At the hybrid DFT (HSE06) level, CuIn2AsSe2 [I-4m2, no. 119] shows a calculated lowest direct bandgap of 0.51 eV and a calculated E_g (with SOC) of 0.43 eV. According to hybrid DFT (HSE06), Li2CaGeO4 [I-42m] has a calculated lowest direct bandgap of 6.23 eV, a calculated E_g (with SOC) of 6.21 eV, a theoretical density of 3.63 g cm⁻³ and a decomposition energy (negative if stable) of -4 meV/atom. At the hybrid DFT (HSE06) level, SrGa2Si2O8 [C2/c, no. 15] shows a calculated lowest direct bandgap of 5.90 eV. At the hybrid DFT (HSE06) level, Cu2CdSnTeSe3 [Cm, no. 8] shows a calculated lowest direct bandgap of 0.56 eV and a calculated E_g (with SOC) of 0.46 eV.